crystal	system	functional	remark	apparent barrier (transition state vs. separated reactants) [eV]	TS energy on the inhibited surface relative to that on the uninhibited surface, each at its best site [eV]
clean (100)-oriented TiN surface	reaction RuO4 → RuO3* + O* at a full inhibitor layer of benzaldehyde (bound by benzaldehyde → benzaldehyde*; 2.2 per nm²), less one molecule per cell,, 1.78 nm² cell	rev-vdW-DF2//r2SCAN+rVV10	not checked against measurements; from a constrained structure, not a true saddle; its electronic state is in doubt	-5.65	-0.04